Ac3ThPSe5 (Pmn21) by hybrid DFT (HSE06) => theoretical band gap 1.1 eV
rhombohedral LaFeO3 (R-3c), transition: Néel by r2SCAN+U fit to orders, Monte Carlo => T_N (fit to magnetic configurations) 644 K; vs measured: LaFeO3 (perovskite, Pnma): Néel temperature 750 K (G-type)